Task: estimate the RPBE at r2SCAN's lattice result for the F–H complex (F$_{i}$–H$_{i}$) in m-HfO$_{2}$ (charge +1, C1 symmetry, local vibrational mode: the 3rd highest of 3, a bend or wag of H across its bond to O) (remark: may lie within the host's longitudinal optical band).
Answer: ν$_{harm}$ 808 cm⁻¹